BN in F-43m, C on N's site next to O on N's site, charge +1, spin 1/2, about C1 symmetry, nucleus: N with 4 B at 1.56 to 1.59 Å, 2.5 Å from the atom with the most spin; HSE06; isotropic ¹⁴N hyperfine coupling a 7.60 MHz; axial ¹⁴N hyperfine coupling b (A∥ = a + 2b) 4.01 MHz; quadrupole coupling eQVzz/h of ¹⁴N 0.49 MHz; field-gradient asymmetry η 0.23; net spin on the atom (in its Voronoi cell) 0.063 electrons; net s spin on the atom (in its PAW sphere) 0.004 electrons
wurtzite AlN, N-Sc pair (Nᵢ–Sc_Al), charge +2, spin 1/2, about Cs symmetry, nucleus: N with 3 Al at 1.86 to 1.91 Å and 1 Sc at 2.02 Å, 2.8 Å from the atom with the most spin, mean of 2 alike; HSE06; isotropic ¹⁴N hyperfine coupling a 1.61 MHz; axial ¹⁴N hyperfine coupling b (A∥ = a + 2b) 1.10 MHz; quadrupole coupling eQVzz/h of ¹⁴N -1.08 MHz; field-gradient asymmetry η 0.61; net spin on the atom (in its Voronoi cell) 0.017 electrons; net s spin on the atom (in its PAW sphere) 0.001 electrons